{"compound": "Ga1 Ir1 O4(010)", "space_group": "Cmmm, No. 65", "method": "r2SCAN meta-GGA", "surface energy per unit area [J m-2]": 0.7}